Computed values

monoclinic Li3Cr2US6 [C2/m]
functional: DFT (r2SCAN)
calculated band gap: 0.00 eV

Tl8HgS4 [R-3m]
functional: hybrid DFT (HSE06)
calculated band gap: 0.00 eV

monoclinic Rb3PuCl7 [Cm]
functional: hybrid DFT (HSE06)
calculated band gap: 1.97 eV

monoclinic Na2Cr2SbS6 [C2/m]
functional: hybrid DFT (HSE06)
calculated band gap: 0.63 eV

K2P3 [Fddd]
functional: hybrid DFT (HSE06)
calculated band gap: 1.65 eV

trigonal KPuVCl6 [P-31c]
functional: hybrid DFT (HSE06)
calculated band gap: 2.75 eV

monoclinic RbK3Ag2As2 [Pm]
functional: hybrid DFT (HSE06)
calculated band gap: 1.79 eV

monoclinic AgGaTeSe [Cc]
functional: hybrid DFT (HSE06)
calculated band gap: 1.29 eV

monoclinic RbLu(SO4)2 [P2/c]
functional: hybrid DFT (HSE06)
calculated band gap: 7.97 eV

C6H3KN2O4 [Cc]
functional: hybrid DFT (HSE06)
calculated band gap: 3.87 eV

Sr2TbPaO6 [P21/c]
functional: hybrid DFT (HSE06)
remark: 4f levels left out
calculated band gap: 5.43 eV

Y3IrPt2Sn3 [P-62m]
functional: hybrid DFT (HSE06)
calculated band gap: 0.00 eV